* Cd4TeSe3 (R3m): r2SCAN+rVV10 bulk over shear modulus 3.56, longitudinal sound speed 3.50 km/s, transverse sound speed 1.58 km/s, mean sound speed 1.78 km/s, Debye temperature 171 K, minimum lattice thermal conductivity 0.39 W/(m K)
* Cs$_2$MoO$_2$S$_2$ (C2/c, No. 15): r2SCAN+rVV10 bulk over shear modulus 2.39, longitudinal sound speed 2.74 km/s, transverse sound speed 1.42 km/s, mean sound speed 1.59 km/s, Debye temperature 157 K, minimum lattice thermal conductivity 0.34 W/(m K)
* AuInO$_2$ (P6$_3$/mmc, No. 194): r²SCAN bulk over shear modulus 3.91, longitudinal sound speed 4.41 km/s, transverse sound speed 1.93 km/s, mean sound speed 2.18 km/s, Debye temperature 264 K, minimum lattice thermal conductivity 0.76 W/(m K)
* ZrRhP (Pnma, No. 62): r²SCAN (remark: metallic, and in good metals electrons carry most of the heat) bulk over shear modulus 1.93, longitudinal sound speed 6.60 km/s, transverse sound speed 3.65 km/s, mean sound speed 4.07 km/s, Debye temperature 488 K, minimum lattice thermal conductivity 1.3 W/(m K)